Computed values

- TiBr4 adsorbed on bare Si(100), with buckled dimers (p(2×2)), coverage 0.85 per nm², reacted: split into TiBr3 (on Si) and Br (on Si), 1 Br-Ti bond opened: RPBE-D3//r2SCAN+rVV10 (remark: the same calculation in r2SCAN+rVV10 missed its lab check; other products may be lower) reaction energy for chemisorption from the gas, with reaction at the surface (negative = exothermic) -2.06 eV
- anatase-structured TiO2, (001)-oriented film under 0% biaxial strain, space group I41/amd, axes of the ideal anatase cell with a ≤ b: DFT-LDA (remark: not checked against measurements) lattice constant a 3.742 Å, b lattice parameter 3.742 Å, lattice constant c 9.461 Å, volume per f.u. 33.13 Å^3
- surface step RuH(PF3)4(ads) → RuH(PF3)3(ads) + PF3(ads) on CsCl-structured RuSi(110) with mixed Ru/Si termination: r2SCAN+rVV10//rev-vdW-DF2 (remark: this method puts whole depositions too far uphill) Δ_rE for separately adsorbed species -2.46 eV
- polar o-phase (Pca21) Hf0.5Zr0.5O2 (001) film with 6 layers of metal ions and vacuum on both sides, [001] polar axis, layer-by-layer Hf/Zr ordering, H2O adsorption on both faces (1 per face per 26 Å²), faces assigned by as-cut polarity: LDA on r2SCAN+rVV10 geometries (remark: the same calculation in r2SCAN+rVV10 missed its lab check; the film left that phase as it relaxed, and what it became depends on the search; rough, as the bare film leaves this phase) average adsorption energy E_ads per H2O molecule, referenced to the clean slab (negative if favourable) -2.267 eV
- Ti (space group P63/mmc), under uniaxial tension along [2-1-10], all other stress components relaxed: RPBE (remark: the same calculation in r2SCAN missed its lab check; in r2SCAN the structure is unstable, or nearly so, even before it's strained; sensitive to the electronic smearing; earlier instabilities weren't tested) tensile σ_ideal (first true-stress peak) 3.99 GPa
- first transition state in the aqueous cleavage of the Si-O bond of Si(OH)3-OGe(OH)3 (a cluster model of SiGe's oxide) by OH⁻, 3 further explicit waters, etchant at 1 mol/L, associative path; at this point: Si-O forms and H transfer: B3LYP-D4/C-PCM length of the Si–O bond to the leaving group 1.652 Å, imaginary frequency magnitude 350 1/cm, r(Si–O, forming) 1.983 Å, angle θ between the incipient bond and the bond to the leaving group (LG) 88 °
- amorphous SiO2 with 4.1 OH per nm², HfI4 adsorbed on a full inhibitor layer of (dimethylamino)trimethylsilane (bound by SiMe3(NMe2) + H* → SiC3H9* + C2H7N; 2.8 per nm²), less one molecule per cell,, 1.45 nm² cell, gas at 10 Pa: transition-state theory on HSE06-D3(BJ)//r2SCAN+rVV10 (remark: not checked against measurements; one patch of a glass that a learned potential made; the slab has a lower form; with estimated vibrations) log10 of the equilibrium site occupancy (fraction of sites) by the intact molecule at 250 °C, neglecting reactions -4.0
- the reaction SiH* → H* + Si* on Si-terminated tetragonal MoSi2(112): optB88-vdW//rev-vdW-DF2 (remark: the same calculation in rev-vdW-DF2 missed its lab check; the surface itself rearranges; the saddle is mainly another motion than the bond's breaking) intrinsic activation energy of the surface step, from the adsorbed reactant 0.46 eV